First-principles data

formula; system; theory; remark; O 1s XPS shift due to final-state effects, measured from the substrate's own peak [eV]
hydroxylated wurtzite ZnO(0001) surface with 5.6 OH per nm² in bridge sites; "surface O atom (bonded to Zn, and to Zr of the adsorbate; 0.6 Å above the adsorbate-free surface's top heavy atom) beside the adsorbed product of the step O-H* + ZrCp(NMe2)3 → O-Zr(C5H5)(NMe2)2* + HNMe2, adsorption density 0.92 nm⁻²"; r2SCAN ΔSCF on r2SCAN+rVV10 geometries; "its lab check passed, but had no case like this; the slab has an unscreened polarization field; the product may have lower forms"; 0.05